| Crystal | System | Theory | Remark | Conduction band minimum below the vacuum level [eV] |
|---|---|---|---|---|
| CaMg2Cl6 | two-dimensional (2D) nanosheet | PBEsol+D3 | - | 2.87 |
| Hf2ZrS6 | two-dimensional (2D) nanosheet, in-plane strain: +2%, biaxial | HSE06@PBE | - | 4.67 |
| Bi2Te2Se | two-dimensional (2D) nanosheet, in-plane strain: -0.75%, biaxial | LDA | - | 4.62 |
| SnO (tin monoxide) | two-dimensional (2D) nanosheet, uniaxially strained in-plane by +2.25%, normal to a shortest lattice vector, remaining dimensions unchanged | LDA | - | 2.87 |
| CaCdCl4 | two-dimensional (2D) nanosheet, at the lattice parameters of CaZnCl4 | HSEsol | - | 3.27 |
| PbO (lead(II) oxide) | two-dimensional (2D) nanosheet | PBE | - | 2.06 |
| MoWTe4 | two-dimensional (2D) nanosheet | WC | - | 3.65 |
| SnSeS | two-dimensional (2D) nanosheet, in-plane strain: +3%, biaxial | RPBE | - | 5.37 |
| Bi2InSbTe6 | two-dimensional (2D) nanosheet, in-plane strain: +0.5%, biaxial | optB88-vdW | doubtful | 4.69 |
| TlGaTe2 (thallium gallium telluride) | two-dimensional (2D) nanosheet | PBE+D3 | doubtful | 4.74 |
| Si3H | sheet, +2% biaxial strain in its plane | r2SCAN | - | 3.89 |
| Sb2Se2Te | two-dimensional (2D) nanosheet | PBE+D3(BJ) | doubtful | 4.54 |
| InSbSe2Te | two-dimensional (2D) nanosheet | PBEsol | doubtful | 5.00 |
| CdCoBr4 | two-dimensional (2D) nanosheet, in-plane strain: +2%, biaxial | PBE | - | 5.73 |
| ZnHgBr4 | sheet | HSE06@PBE | - | 4.30 |
| SnO2 (tin dioxide) | two-dimensional (2D) nanosheet | PBE | - | 5.75 |